r2SCAN+rVV10 predicts that NaSr2YCu2Zn2 (P-6m2) has an E_f of -0.17 eV/atom.
r2SCAN+rVV10 gives Y₃NTe₃ (Pnma, orthorhombic) an E_f of -1.75 eV/atom.
r²SCAN gives Ba₈Pd₁₅B (R3m, rhombohedral) an E_f of -0.56 eV/atom.
r²SCAN predicts that Ni2RuRe3O11F (Amm2) has an E_f of -1.56 eV/atom.
r²SCAN predicts that ZnScGaTiO₆ (P1̄, triclinic) has an E_f of -2.79 eV/atom.
In experiments on ZrSiO4 (zircon, I41/amd), the formation enthalpy is -2033.4 kJ/mol. r²SCAN predicts that reidite (zirconium(IV) silicate) (I4₁/a, tetragonal) has an E_f of -3.35 eV/atom.
r²SCAN gives MgAu₂F₈ (P2₁/c, monoclinic) an E_f of -1.92 eV/atom.
r2SCAN+rVV10 predicts that PtTe (R3̄m, rhombohedral) has an E_f of -0.37 eV/atom.
In experiments on Na2Mo2O7 (Cmce), the formation enthalpy is -2361 kJ/mol (orthorhombic, 298 K). r²SCAN predicts that Na2Mo2O7 (Cmce) has an E_f of -2.21 eV/atom.
r2SCAN+rVV10 predicts that Hf2CuSi2PSe (P4/nmm) has an E_f of -0.91 eV/atom.
PBEsol gives Mg₄MnRh₆P₆ (Im3̄m, cubic) an E_f of -0.78 eV/atom.
r²SCAN predicts that Mn₆Fe₄Ge₅Si (Amm2, orthorhombic) has an E_f of -0.17 eV/atom.
r2SCANh predicts that CuAu-type InGaAs₂ has an E_f of -0.43 eV/atom.
r2SCAN+rVV10 gives Rb4TiSiAs4 (I222) an E_f of -0.69 eV/atom.
r²SCAN gives Sc₅Ru₄Ga (Cmmm, orthorhombic) an E_f of -0.64 eV/atom.
r²SCAN gives PbZnAlF₇ (C2/c, monoclinic) an E_f of -3.09 eV/atom.
r²SCAN predicts that BeZn₂Si₃As₆ (Pna2₁, orthorhombic) has an E_f of -0.27 eV/atom.
r²SCAN predicts that Th(CN2)2 (R-3) has an E_f of -0.66 eV/atom.
r²SCAN predicts that Sc₃CO₂ (C2/m, monoclinic) has an E_f of -2.54 eV/atom.
BEEF-vdW gives orthorhombic beryllium silicon nitride an E_f of -1.17 eV/atom.
r²SCAN gives CsTa₁₄W₂Si₁₆N₄₀ (Amm2, orthorhombic) an E_f of -1.23 eV/atom.
r²SCAN predicts that TaNb38O40 (P1) has an E_f of -2.22 eV/atom.
r²SCAN gives Nb3Ni4P4S4 (R3m) an E_f of -0.77 eV/atom.
r²SCAN predicts that KNaLaTaO₅ (P4/nmm, tetragonal) has an E_f of -3.01 eV/atom.
Experimentally, Ta2C (P-3m1) has a formation enthalpy of -51 kcal/mol, or -0.737 eV/atom (298 K). PBEsol predicts that ditantalum carbide (P6₃mc, hexagonal) has an E_f of -0.59 eV/atom.
r²SCAN gives NaCdP (Pnma, orthorhombic) an E_f of -0.46 eV/atom.
HSE06 predicts that Lu₂GaAlO₆ (P2₁/c, monoclinic) has an E_f of -3.11 eV/atom.
r²SCAN gives BeGaAlSiN₄ (Pc, monoclinic) an E_f of -1.25 eV/atom.
r2SCAN+rVV10 predicts that Tl4TiO4 (P42/n) has an E_f of -1.55 eV/atom.
r2SCAN+rVV10 predicts that GeSi₅C₆ (P4̄m2, tetragonal) has an E_f of -0.21 eV/atom.
r²SCAN gives BaLa₂W₆Si₆C₃ (P4/mmm, tetragonal) an E_f of -0.33 eV/atom.
r²SCAN predicts that Sr₇Ag₂O₁₂ (R32, rhombohedral) has an E_f of -2.02 eV/atom.